Computed values

Task: estimate the optB88-vdW result for Ta2CN (space group #187) (uniaxial strain ε = +2.4% along [0001]) (remark: without LO-TO splitting).
Answer: highest Γ-point phonon frequency 617 1/cm